Q: What does hybrid DFT (HSE06) give for the C interstitial near the SiO2/4H-SiC(1-100) interface (in 4H-SiC at 6.2 Å from interface 2, charge-dependent bonding: 1 C + 2 Si (+2), 4 Si (-2)) (remark: one site in one model; the defect moves or rebonds away from this site; its depth differs with its charge; this method missed its lab check)?
A: The spacing of the (q/q−1) and (q+1/q) charge transition levels, U_eff = ε(q/q−1) − ε(q+1/q), at q = -1 is 0.63 eV.